Calculations on Fe1 Mg2 O6 Sb1 (R3, no. 146) with r2SCAN+U yield a shear modulus of elasticity of 96.7 GPa, a Young's modulus of 246 GPa, a Poisson's ratio of 0.27, a theoretical density of 5.06 g/cm3, a K of 179 GPa and a universal anisotropic index of 0.05. Calculations on C10H10FN2O2V (C2/c, no. 15) with r2SCAN+rVV10 yield an average Bader charge of N of -1.36 e, an average Bader charge of H of 0.11 e, an average Bader charge of V of 2.23 e, an average Bader charge of C of 0.19 e, an average Bader charge of O of -0.89 e and an average Bader charge of F of -0.72 e. With r2SCAN+U, we obtain for CuMnSbO6 (P42nm) a K/G of 1.99, a longitudinal speed of sound of 7.65 km/s, a transverse sound velocity of 4.20 km/s, an average acoustic velocity of 4.68 km/s, a Debye temperature of 643 K and a lower limit of lattice thermal conductivity of 1.9 W/mK. Calculations on Cu9 Si2 Sr3 (Immm, no. 71) with r²SCAN yield a L* value of 80, a CIELAB a* of 0.00, a b* of 9 and a C*ab of 9.